DFT results

| Formula | Space group | System | Functional | Remark | Energy of substitution [eV] |
|---|---|---|---|---|---|
| intermetallic ScZrRuCo | F-43m | Pd on the Co site (Pd_Co), 1 in 8 | HSE06 | doubtful: it includes the strain energy of another functional's geometry | -6.0 |
| Ti3C2Si | P6_3/mmc | Al on the Ti site (Al_Ti) (6-fold site), 1 in 24 | HSE06 | - | 3.1 |
| WRh3 | P63/mmc | Ti substituting for W, 1 in 6 | PET-OMat-S (machine-learned potential) | - | -1.5 |
| lanthanum copper oxide LaCuO3 | R-3c | Bi on the Cu site (Bi_Cu), 1 in 8 | HSE06 | doubtful: the cells may differ in a second way, such as a distortion that only some of them made, so their differences needn't come from the stated change | -3.1 |